Computed values

Task: estimate the DFT (LDA) result for a (0 1 0)-oriented orthorhombic Pd3Sb2 surface [Ibam] (16.3 Å thick layer).
Answer: density of states within about 0.2 eV of the Fermi level 0.429 states/eV per atom

Task: estimate the DFT (r2SCAN) result for Mn2Al3Si2 [Cm].
Answer: density of states within about 0.2 eV of the Fermi level 0.430 states/eV per atom, spin polarisation near the Fermi level -29.30 % and largest spin moment on one atom 0.155 μB

Task: estimate the hybrid DFT (HSE06) result for a (0001)-oriented hexagonal TaRh3 surface [P6_3/mmc] (4.4 Å thick layer).
Answer: density of states within about 0.2 eV of the Fermi level 0.694 states/eV per atom

Task: estimate the DFT (r2SCAN) result for a slab model of the (100) surface of MgAgCu2 (~10 Å thick ({110} of the parent tetragonal lattice), outermost Ag replaced by Au).
Answer: density of states within about 0.2 eV of the Fermi level 0.376 states/eV per atom

Task: estimate the DFT (r2SCAN) result for a (001) film of ScZnIn2 (about 7 Å thick ({0001} on the underlying hexagonal axes), with Ga for the outermost In).
Answer: density of states within about 0.2 eV of the Fermi level 0.572 states/eV per atom

Task: estimate the DFT (PBEsol) result for the (110) surface of wolframite-type FeMoO4 [P2/c] (7.1 Å film).
Answer: density of states within about 0.2 eV of the Fermi level 0.526 states/eV per atom, spin polarisation near the Fermi level -81.22 % and largest spin moment on one atom 3.117 μB

Task: estimate the hybrid DFT (HSE06) result for hexagonal Ti4SnN2O [P-6m2].
Answer: density of states within about 0.2 eV of the Fermi level 0.413 states/eV per atom

Task: estimate the HISS result for a (1 1 0)-oriented tetragonal Ti2MnIn surface [P4/mmm] (8.5 Å thick layer).
Answer: density of states within about 0.2 eV of the Fermi level 0.300 states/eV per atom